Calculated properties

Crystal & Symmetry & Functional & Result \\
\hline
VMn$_{11}$Ga$_{2}$Al$_{2}$ & R$\bar{3}$m & r²SCAN & vanadium 3d density of states at the Fermi energy per eV per vanadium atom 0.48; manganese 3d density of states at the Fermi energy per eV per manganese atom 0.61; gallium 4s density of states at the Fermi energy per eV per gallium atom 0.033; gallium 4p density of states at the Fermi energy per eV per gallium atom 0.30; aluminum 3p density of states at the Fermi energy per eV per aluminum atom 0.32 \\
NaGaF$_{4}$ & Pbcn & r²SCAN & unsigned quadrupole coupling constant (QCC) of Ga 39.1 MHz; frequency of the uppermost Ga NQR line 19.5 MHz \\
C15H7NO3S & P-1 & r2SCAN+rVV10 & ΔH$_{f}$ 0.04 eV atom⁻¹ \\
TaNb$_{2}$Mn$_{8}$Al & P3m1 & r²SCAN & largest sphere-integrated spin magnetic moment 2.80 μB \\
Sc3Rh2Al & P4/mmm & r²SCAN & ΔH$_{f}$ -0.87 eV atom⁻¹ \\
C$_{15}$H$_{10}$BF$_{2}$NO & P$\bar{1}$ & r2SCAN+rVV10 & ΔH$_{f}$ -0.38 eV atom⁻¹ \\
Y$_{4}$Sn$_{2}$Sb & I$\bar{4}$2d & r²SCAN & modulus of rigidity 34.6 GPa; modulus of elasticity in tension 88.2 GPa; Poisson ratio (ν) 0.28; ρ 5.96 g/cc; K 65.4 GPa; A$_{U}$ 0.21 \\
Ti$_{2}$Ni$_{2}$PdPtAl$_{2}$ & P$\bar{4}$m2 & r²SCAN & ρλ along the worst axis 10.7 ×10⁻¹⁶ Ω m² \\